a-SiO2 with an OH site density of 4.1 sites/nm², reaction Mo(cht)(CO)3 → Mo(cht)(CO)2* + CO (Mo(cht)(CO)3 = tricarbonyl(cycloheptatriene)molybdenum) at a full inhibitor layer of acetic acid (bound by AcOH + OH* → C2H3O2* + H2O; 3.4 per nm²), less one molecule per cell,, 1.45 nm² supercell, gas pressure 10 Pa / transition-state theory on ωB97M-V//r2SCAN+rVV10 (remark: not checked against measurements; from a constrained structure, not a true saddle; one patch of a glass that a learned potential made; the slab has a lower form; with estimated vibrations) / lg(k/s⁻¹) for the reaction starting from the adsorbed state, 250 °C: -7.7
a-Si3N4 with 4.3 NH2/nm² and 4.3 NH/nm², reaction N-H* + Ru(tmm)(CO)3 → N-Ru(CO)3(tmm·H)* (Ru(tmm)(CO)3 = tricarbonyl(trimethylenemethane)ruthenium) at a full inhibitor layer of butylamine (bound by BuNH2 → C4H11N*; 1.7 per nm²), less one molecule per cell,, 1.16 nm² supercell, gas pressure 10 Pa / transition-state theory on optB88-vdW//r2SCAN+rVV10 (remark: not checked against measurements; a lower path may exist; from a constrained structure, not a true saddle; its edge-sharing tetrahedra may be unusually reactive; one patch of a glass that a learned potential made; the slab has a lower form; the true top may be higher; with estimated vibrations) / lg(k/s⁻¹) for the reaction starting from the adsorbed state, 250 °C: 4.5
a-HfO2 with an OH site density of 6.7 sites/nm², reaction SnCl4 → SnCl3* + Cl*, 1.19 nm² supercell, gas pressure 10 Pa / transition-state theory on HSE06-D3(BJ)//r2SCAN+rVV10 (remark: r2SCAN+rVV10 missed its lab check on sticking probabilities; one patch of a glass that a learned potential made) / lg(k/s⁻¹) for the reaction starting from the adsorbed state, 250 °C: 3.7
W(110) (clean surface), reaction Hf(NMe2)4 → Hf(NMe2)3* + NMe2* (Hf(NMe2)4 = tetrakis(dimethylamido)hafnium) at a full inhibitor layer of chlorotrimethylsilane (bound by SiMe3Cl → SiC3H9* + Cl*; 2.0 per nm²), 1.48 nm² supercell, gas pressure 10 Pa / transition-state theory on optB88-vdW//r2SCAN+rVV10 (remark: not checked against measurements; from a constrained structure, not a true saddle; the inhibitors move aside, over an unknown barrier; with estimated vibrations) / lg(k/s⁻¹) for the reaction starting from the adsorbed state, 250 °C: -0.1
a-Al2O3 with an OH site density of 7.2 sites/nm², reaction MoCl5 → MoCl4* + Cl* at a full inhibitor layer of ethanol (bound by EtOH + OH* → C2H5O* + H2O; 5.4 per nm²), less one molecule per cell,, 1.11 nm² supercell, gas pressure 10 Pa / transition-state theory on rev-vdW-DF2//r2SCAN+rVV10 (remark: not checked against measurements; from a constrained structure, not a true saddle; one patch of a glass that a learned potential made; the slab has a lower form; the true top may be higher; with estimated vibrations) / lg(k/s⁻¹) for the reaction starting from the adsorbed state, 400 °C: -2.6